First-principles data

r2SCAN-D4//ωB97X-D3(BJ) run on gaseous Ta(SH), name: (sulfanyl)tantalum (remark: the singlet is spin-contaminated, so the true gap is probably about twice this; a ground state's spin is unsure) finished: ΔE_elec(singlet − triplet) = 0.29 eV
PBE0-D3(BJ)//ωB97X-D3(BJ) run on gaseous TiF⁺, triplet, cation of: titanium monofluoride (remark: the singlet is spin-contaminated, so the true gap is probably about twice this) finished: ΔE_elec(singlet − triplet) = 0.39 eV
ωB97M-V//ωB97X-D3(BJ) run on gaseous VOBr, name: bromooxovanadium (remark: the singlet is spin-contaminated, so the true gap is probably about twice this) finished: ΔE_elec(singlet − triplet) = 0.42 eV
B2GP-PLYP-D3(BJ)//ωB97X-D3(BJ) run on gaseous IrF3Cl⁻, triplet, anion of: chlorotrifluoroiridium (remark: the singlet is spin-contaminated, so the true gap is probably about twice this) finished: ΔE_elec(singlet − triplet) = 0.40 eV
PBE0-D3(BJ)//ωB97X-D3(BJ) run on gaseous Ru(NMe2)⁻, triplet, anion of: (dimethylamido)ruthenium (remark: the singlet is spin-contaminated, so the true gap is probably about twice this) finished: ΔE_elec(singlet − triplet) = 0.40 eV
B2GP-PLYP-D3(BJ)//ωB97X-D3(BJ) run on gaseous Co(allyl), name: (allyl)cobalt (remark: the singlet is spin-contaminated, so the true gap is probably about twice this) finished: ΔE_elec(singlet − triplet) = 0.59 eV
PBE0-D3(BJ)//ωB97X-D3(BJ) run on gaseous Sn(tBu)⁻, triplet, anion of: (tert-butyl)tin (remark: the singlet is spin-contaminated, so the true gap is probably about twice this) finished: ΔE_elec(singlet − triplet) = 0.22 eV
B2GP-PLYP-D3(BJ)//ωB97X-D3(BJ) run on gaseous MoOCl(NMe2), name: chloro(dimethylamido)oxomolybdenum (remark: the singlet is spin-contaminated, so the true gap may differ much; a ground state's spin is unsure) finished: ΔE_elec(singlet − triplet) = 0.07 eV
ωB97M-V//ωB97X-D3(BJ) run on gaseous MoO(NMe2)⁺, triplet, cation of: (dimethylamido)oxomolybdenum (remark: the singlet is spin-contaminated, so the true gap may differ much) finished: ΔE_elec(singlet − triplet) = 0.23 eV
PBE0-D3(BJ)//ωB97X-D3(BJ) run on gaseous Nb(NMe2)2⁺, triplet, cation of: bis(dimethylamido)niobium (remark: the singlet is spin-contaminated, so the true gap is probably about twice this) finished: ΔE_elec(singlet − triplet) = 0.28 eV
ωB97M-V//ωB97X-D3(BJ) run on gaseous IrOBr4⁻, triplet, anion of: tetrabromooxoiridium (remark: the singlet is spin-contaminated, so the true gap is probably about twice this) finished: ΔE_elec(singlet − triplet) = 0.31 eV
r2SCAN-D4//ωB97X-D3(BJ) run on gaseous RhHCl⁻, triplet, anion of: chlorohydridorhodium (remark: the singlet is spin-contaminated, so the true gap is probably about twice this) finished: ΔE_elec(singlet − triplet) = 0.36 eV
r2SCAN-D4//ωB97X-D3(BJ) run on gaseous RuFCl2⁺, triplet, cation of: dichlorofluororuthenium (remark: the singlet is spin-contaminated, so the true gap is probably about twice this; a ground state's spin is unsure) finished: ΔE_elec(singlet − triplet) = 0.31 eV
B2GP-PLYP-D3(BJ)//ωB97X-D3(BJ) run on gaseous WH2Cl3⁻, triplet, anion of: trichlorodihydridotungsten (remark: the singlet is spin-contaminated, so the true gap is probably about twice this) finished: ΔE_elec(singlet − triplet) = 0.30 eV
B2GP-PLYP-D3(BJ)//ωB97X-D3(BJ) run on gaseous NHF⁻, triplet, in loosely held pieces, anion of: fluorohydridonitrogen finished: ΔE_elec(singlet − triplet) = 0.47 eV
PBE0-D3(BJ)//ωB97X-D3(BJ) run on gaseous VOCl, name: chlorooxovanadium (remark: the singlet is spin-contaminated, so the true gap is probably about twice this) finished: ΔE_elec(singlet − triplet) = 0.34 eV
ωB97M-V//ωB97X-D3(BJ) run on gaseous SnCp⁻, triplet, rearranged, anion of: (cyclopentadienyl)tin (remark: the singlet is spin-contaminated, so the true gap is probably about twice this) finished: ΔE_elec(singlet − triplet) = 0.17 eV
PBE0-D3(BJ)//ωB97X-D3(BJ) run on gaseous Mo(NtBu)F2, name: (tert-butylimido)difluoromolybdenum (remark: the singlet is spin-contaminated, so the true gap may differ much) finished: ΔE_elec(singlet − triplet) = 0.23 eV
PBE0-D3(BJ)//ωB97X-D3(BJ) run on gaseous MoF4, name: molybdenum tetrafluoride (remark: the singlet is spin-contaminated, so the true gap is probably about twice this) finished: ΔE_elec(singlet − triplet) = 0.41 eV
r2SCAN-D4//ωB97X-D3(BJ) run on gaseous TiCpH, name: (cyclopentadienyl)hydridotitanium (remark: the singlet is spin-contaminated, so the true gap is probably about twice this) finished: ΔE_elec(singlet − triplet) = 0.36 eV
ωB97M-V//ωB97X-D3(BJ) run on gaseous Ni(OH)⁻, triplet, anion of: hydroxonickel (remark: the singlet is spin-contaminated, so the true gap is probably about twice this; a ground state's spin is unsure) finished: ΔE_elec(singlet − triplet) = 0.19 eV
B2GP-PLYP-D3(BJ)//ωB97X-D3(BJ) run on gaseous TiF(NMe2), name: (dimethylamido)fluorotitanium (remark: the singlet is spin-contaminated, so the true gap is probably about twice this) finished: ΔE_elec(singlet − triplet) = 0.39 eV
ωB97M-V//ωB97X-D3(BJ) run on gaseous Ti(O)H⁻, triplet, anion of: hydridooxotitanium (remark: the singlet is spin-contaminated, so the true gap is probably about twice this) finished: ΔE_elec(singlet − triplet) = 0.09 eV
r2SCAN-D4//ωB97X-D3(BJ) run on gaseous TaEtCl⁻, triplet, anion of: chloro(ethyl)tantalum (remark: the singlet is spin-contaminated, so the true gap is probably about twice this; a ground state's spin is unsure) finished: ΔE_elec(singlet − triplet) = -0.21 eV
r2SCAN-D4//ωB97X-D3(BJ) run on gaseous VO(OMe), name: methoxooxovanadium (remark: the singlet is spin-contaminated, so the true gap is probably about twice this) finished: ΔE_elec(singlet − triplet) = 0.19 eV
B2GP-PLYP-D3(BJ)//ωB97X-D3(BJ) run on gaseous RhFCl⁺, triplet, cation of: chlorofluororhodium (remark: the singlet is spin-contaminated, so the true gap is probably about twice this; a ground state's spin is unsure) finished: ΔE_elec(singlet − triplet) = 0.34 eV
PBE0-D3(BJ)//ωB97X-D3(BJ) run on gaseous RuHF2⁻, triplet, anion of: difluorohydridoruthenium (remark: the singlet is spin-contaminated, so the true gap is probably about twice this) finished: ΔE_elec(singlet − triplet) = 0.38 eV
r2SCAN-D4//ωB97X-D3(BJ) run on gaseous MoH2Cl2, name: dichlorodihydridomolybdenum (remark: the singlet is spin-contaminated, so the true gap is probably about twice this) finished: ΔE_elec(singlet − triplet) = 0.37 eV
B2GP-PLYP-D3(BJ)//ωB97X-D3(BJ) run on gaseous Zr(NEt2)⁻, triplet, anion of: (diethylamido)zirconium (remark: the singlet is spin-contaminated, so the true gap is probably about twice this; spin-contaminated; an electronic state is unsure) finished: ΔE_elec(singlet − triplet) = 0.23 eV
r2SCAN-D4//ωB97X-D3(BJ) run on gaseous Co(O)H2⁻, triplet, anion of: dihydridooxocobalt (remark: the singlet is spin-contaminated, so the true gap is probably about twice this; a ground state's spin is unsure) finished: ΔE_elec(singlet − triplet) = 0.33 eV
PBE0-D3(BJ)//ωB97X-D3(BJ) run on gaseous CuBr2⁺, triplet, cation of: copper dibromide (remark: the singlet is spin-contaminated, so the true gap is probably about twice this; a ground state's spin is unsure) finished: ΔE_elec(singlet − triplet) = 0.07 eV
r2SCAN-D4//ωB97X-D3(BJ) run on gaseous V(OMe)2⁻, triplet, anion of: dimethoxovanadium (remark: the singlet is spin-contaminated, so the true gap is probably about twice this) finished: ΔE_elec(singlet − triplet) = 0.22 eV